DFT results

bare Mo(110) versus amorphous HfO2 with 6.7 OH per nm², initial uptake of (cyclopentadienyl)indium with no inhibitor, precursor at 10 Pa
functional: transition-state theory on optB88-vdW//r2SCAN+rVV10 (no better than guessing on published processes)
remark: r2SCAN+rVV10 missed its lab check on sticking probabilities; first steps on ideal surfaces, not a film's selectivity; one patch of a glass that a learned potential made; this approach missed its lab check on selectivity; uptake on Mo(110) may be too high
decadic logarithm of the uptake rate ratio r(Mo(110))/r(HfO2) at 350 °C: 2.6